Calculated properties

r2SCAN+rVV10 gives rhombohedral AuCrTe₂ in R3̄m a number of 5d electrons per gold atom in filled states of 9.7, a VBM-referenced center of mass of the occupied Au 5d partial DOS of -3.88 eV, a number of 3d electrons per chromium atom in filled states of 4.9, a VBM-referenced center of mass of the occupied Cr 3d partial DOS of -2.81 eV, a number of 5s electrons per tellurium atom in filled states of 1.8 and a VBM-referenced center of mass of the occupied Te 5s partial DOS of -12.01 eV. r2SCAN gives trigonal EuCrPoO₆ in P3̄1c a number of 5d electrons per europium atom in filled states of 1.0, a europium 5d band centre (filled states only, Fermi level at zero) of -3.84 eV, a number of 4f electrons per europium atom in filled states of 6.3, a europium 4f band centre (filled states only, Fermi level at zero) of -1.08 eV, a number of 3d electrons per chromium atom in filled states of 4.0 and a chromium 3d band centre (filled states only, Fermi level at zero) of -2.54 eV. r2SCAN+U gives spinel Li₂ZnMn₃O₈ a number of 3d electrons per zinc atom in filled states of 9.9, a VBM-referenced center of mass of the occupied Zn 3d partial DOS of -4.39 eV, a number of 3d electrons per manganese atom in filled states of 4.8, a VBM-referenced center of mass of the occupied Mn 3d partial DOS of -3.77 eV, a number of 2p electrons per oxygen atom in filled states of 5.0 and a VBM-referenced center of mass of the occupied O 2p partial DOS of -2.77 eV. r2SCAN predicts that monoclinic KNdPdO₃ in C2/m has a number of 3p electrons per potassium atom in filled states of 6.0, a VBM-referenced center of mass of the occupied K 3p partial DOS of -13.04 eV, a number of 5d electrons per neodymium atom in filled states of 1.3, a VBM-referenced center of mass of the occupied Nd 5d partial DOS of -3.19 eV, a number of 4d electrons per palladium atom in filled states of 8.5 and a VBM-referenced center of mass of the occupied Pd 4d partial DOS of -2.46 eV.